Computed values

(101) face of alpha-cristobalite SiO$_{2}$ carrying 4.9 hydroxyls per square nanometre as single silanols, C atom (in C8H8O2Ru; bonded to 2 H and 2 C; one of 2 alike) of the adsorbed product of the step Ru(chd)(CO)3 → Ru(chd)(CO)2* + CO (chd = 1,3-cyclohexadiene), surface concentration Γ = 0.61 nm⁻² | HSE06 ΔSCF on r2SCAN+rVV10 geometries (remark: not checked against measurements; the product may have lower forms) | core-level C 1s binding-energy shift (relative to C bonded to 2 H and 2 C in gaseous Ru(chd)(CO)3) -0.56 eV